{"compound": "(010)-oriented Sn6S2SeTe3 surface", "space_group": "C2/m, no. 12", "system": "slab thickness = 6.4 Å", "method": "DFT (LDA)", "work function [eV]": 4.44}
{"compound": "GaVO4 (gallium vanadate)", "space_group": "Cmcm, no. 63", "system": "(110) surface, slab thickness = 9.2 Å", "method": "HSE03", "calculated band gap [eV]": 1.54}
{"compound": "potassium tantalum bismuth oxide K4Ta3BiO12", "space_group": "Im-3m, no. 229", "method": "DFT-PBEsol", "formation energy [eV/atom]": -2.36}
{"compound": "Y3CuO6", "space_group": "P-1", "system": "Sc substituting for Y (6-fold site), 1 in 9", "method": "DFT-PBEsol", "substitution energy [eV]": 0.22}